Calculated properties

Mo-site K in trimolybdenum silicide (Pm-3n, no. 223) (chemical potentials bounded by the elemental phases or spontaneous vacancy formation, competing compounds not considered) was studied in r²SCAN (remark: not checked against measurements), where its solution energy (Mo-rich, K from bulk K) equals 6.65 eV and its solution energy (Si-rich, K from bulk K) equals 6.21 eV. CH3CH2I on the (0001) surface of ruthenium precovered with 2.0 CH2CHCHCH2 species per nm² (1.02 nm² surface supercell) was studied in optB88-vdW//rev-vdW-DF2 (remark: the same calculation in rev-vdW-DF2 missed its lab check on clean surfaces), where its adsorption energy (negative if bound) equals -1.31 eV and its change in adsorption energy from the clean surface (positive if weaker) equals 0.08 eV. A Ga atom (bonded to 4 O at 1.82 to 1.93 Å) (the higher in coupling of 2 such) in amorphous 1:2:1 indium-gallium-zinc oxide (defect-free, melt-quenched sample 7) was studied in r²SCAN (remark: such values missed their lab check; a learned potential made the glass), where its quadrupole coupling C_Q of ⁷¹Ga equals 19.5 MHz and its field-gradient asymmetry η equals 0.74. ZrCl3(hfac) + e⁻ → ZrCl3 + hfac⁻ (gas-phase DEA) (hfac: hexafluoroacetylacetonato) was studied in ωB97M-V//ωB97X-D3(BJ) (remark: not checked against measurements), where its thermochemical threshold energy at 0 K equals 1.06 eV. The etch step *Ti + *OH + HCl(g) → *Ti-Cl + H2O(g) (HCl turning OH into H2O; once the site has reacted with 1 HCl) on clean (001) surface of anatase TiO2 (surface unit cell of 1.28 nm²) was studied in r2SCAN+rVV10 (remark: the path doesn't form the gaseous product; the saddle covers only a later part of the step; the surface is metastable, as it has a lower form), where its Ti-Cl distance at the transition state (a bond that the reaction forms) equals 2.62 Å, its O-H distance at the transition state (a bond that the reaction forms) equals 2.35 Å, its Cl-H distance at the transition state (a bond that the reaction breaks) equals 1.30 Å, its O-Ti distance at the transition state (a bond that the reaction breaks) equals 1.80 Å and its lower bound on the transition state's imaginary frequency equals 365 cm-1. An O atom (bonded to 1 Zr at 2.02 Å and 3 Ti at 2.07 to 2.12 Å; 2.9 Å from the defect's centre; 1.1 Å outside the electrode's outer plane that the polarization points towards) at Cl on O's site (1.6 Å into the orthorhombic Hf0.5Zr0.5O2 from the electrode's outer plane that the polarization points towards) in a stack of o-phase Hf0.5Zr0.5O2 MIM stack with TiN(111) as both electrodes was studied in PBEsol ΔSCF on r2SCAN geometries (remark: atoms' shifts narrowly missed their lab check; one small model of the interface; includes a wider rearrangement of the stack; atoms move off their sites; the stack's own moments are left out; the oxide's binding energies are probably too high), where its core-level O 1s binding energy (from the Fermi level, calibrated to one measured line) equals 531.36 eV. Within r2SCAN molecular dynamics, one impact of a neutral 50 eV Ar atom on hydroxylated monoclinic HfO2(-111), with 2.3 terminal OH, 2.3 bridging OH and 2.3 H2O per nm² (incident along the normal, on a line that passes 1.16 Å from H 0.2 Å above the top and 1.18 Å from O 0.3 Å below the top, slab at 0 K, depths below the host's highest atom, negative above it) (remark: the total energy wasn't well conserved; one trajectory, not a mean) is found to have a kinetic energy of the slab (at 176.5 fs) of 19.93 eV, a kinetic energy of the slab (at 216.6 fs) of 17.78 eV and a kinetic energy of the slab (at 298.3 fs) of 15.80 eV. interstitial H near the interface of Al2O3 on As-terminated GaAs(001) (1.0 Å into the GaAs from interface 2, the lower As-terminated (001) face of GaAs against Al2O3, bonded to 1 As at charge +1, bonded to 1 As at charge -1) was studied in HISS (remark: one site in one model; the same calculation in HSE06 missed its lab check), where its effective correlation energy U (charge 0) equals -0.83 eV.